First-principles data

Q: What does SevenNet-l3i5 (machine-learned potential) give for PdAu7 [Fm-3m]?
A: The ΔE_mix vs. Fm-3m Au and Fm-3m Pd is -41.06 meV/atom, the νH is 0.438, the longitudinal wave velocity of the polycrystalline aggregate is 3.191 km/s, the aggregate shear-wave velocity VS is 1.060 km/s and the Debye temperature from elastic constants is 137.7 K.

Q: What does r²SCAN+rVV10 give for TaC (tantalum carbide) [P63mc, hexagonal]?
A: The density of states within about 0.4 eV of the Fermi energy is 0.320 states/eV per atom.

Q: What does DFT (LDA) give for CdNi2Br6 [C2/m, monoclinic]?
A: The harmonic average of the effective mass of holes over crystal directions is 1.396 m_0 and the largest on-site spin moment is 1.329 μB.

Q: What does DFT-r2SCAN give for Cd4ZnS3Se2 [Cm]?
A: The unit-cell edge length a is 7.189 Å, the lattice constant b is 4.151 Å and the cell length c is 17.30 Å.

Task: estimate the DFT (LDA) result for the (11-20) surface of NaCrSe2 [R-3m] (7.4 Å film).
Answer: net magnetization 0.75 μ_B/atom

Task: estimate the DFT-PBEsol result for the (101) facet of TiSb2 (titanium diantimonide) [I4/mcm, tetragonal] (6.5 Å thick film).
Answer: mean distance to the closest neighbouring atom 2.760 Å, film thickness t from the outermost nuclear positions 5.100 Å and smallest interatomic separation 2.710 Å

Task: estimate the DFT-r2SCAN result for the (100) surface of YScInN3 [C2/m] (9.8 Å film).
Answer: EA 2.18 eV

Task: estimate the PBE+D3(BJ) result for a V(S)⁰ center (site 1 of 3) in Hf2SnS6 [P-3m1, trigonal] (36-site supercell) (remark: doubtful: the moment doesn't fit the electron count, so bands are partly filled on this k-mesh).
Answer: total spin magnetic moment of the cell 1.203 μB and largest on-site spin moment 0.127 μB